Computed values

Y5Rh4Cu in P4/mmm by r2SCAN -> elastic stiffness C11 148 GPa, elastic stiffness C12 96.5 GPa, elastic stiffness C13 71.2 GPa, elastic stiffness C33 169 GPa, elastic stiffness C44 37.3 GPa, elastic stiffness C66 34.3 GPa